At the r2SCAN level, Ni substituting for Zn in B4 ZnO (in its lowest form at each charge) (remark: not checked against measurements) shows a relaxation volume (charge +1, Fermi level at the valence band top) of 0.5 Å³, a relaxation volume (charge +1, Fermi level at the conduction band bottom) of 2.2 Å³, a slope of the formation energy with tensile biaxial strain in the (001) plane (charge +1, Fermi level at the valence band top) of -15 meV/% and a slope of the formation energy with tensile strain under uniaxial stress along [100] (charge +1, Fermi level at the valence band top) of -4 meV/%.